Simulation summary

YB2Se in I4/mmm
functional: GGA-PBE
net magnetization: 0.00 μB per atom

KCdSb in P4/nmm
functional: HSEsol
cell volume per atom: 31.1 Å^3/atom

Li4Fe3VO8 in R-3m
functional: r2SCAN+U
theoretical E_g^dir: 0.72 eV

UPtGa2 in Cmcm
functional: GGA-PBE
crystal density: 12.72 g/cm3
decomposition energy (negative if stable): 36 meV/atom
cohesive energy (E_coh): 4.78 eV atom⁻¹
density of states at the Fermi level: 1.30 per eV per atom

Zr2N2Se in P-3m1, (0001) surface, against: water
functional: band alignment in DD-RSH-CAM (as a correction to r2SCAN)
CBM energy above the H⁺/H₂ level at pH 7 (DD-RSH-CAM): -0.32 eV
DD-RSH-CAM driving force for water oxidation at pH 7: 0.27 eV
limiting driving force for water splitting at pH 7 (DD-RSH-CAM): -0.32 eV

KBaNb2O6 in Fm-3m
functional: r²SCAN
compression modulus: 192 GPa

Pd3Se3SCl2 in Cm
functional: HSE
theoretical E_g^dir: 1.38 eV

InSe in Iba2
functional: vdW-DF3-opt2
theoretical band-gap energy: 0.59 eV
experimental value: InSe (phase not stated): band gap 1.3 eV (298 K, direct, bulk)

rock-salt scandium phosphide in Fm-3m
functional: r²SCAN
crystal density: 3.35 g/cm3
cohesive energy (E_coh): 5.40 eV atom⁻¹
density of states at the Fermi level: 0.103 per eV per atom
experimental value: density 3.28 g/cm³ (X-ray), cohesive energy 1062 kJ/mol, or 5.503 eV per atom (heats of formation)

Li2HgGeSe4 in Pc
functional: r²SCAN
enthalpy of formation: -0.76 eV atom⁻¹

HfCo3B2 in R-3m
functional: GGA-PBE
enthalpy of formation: -0.59 eV atom⁻¹

LiCuFeF6 in P42nm
functional: r2SCAN+U
net magnetization: 0.44 μB per atom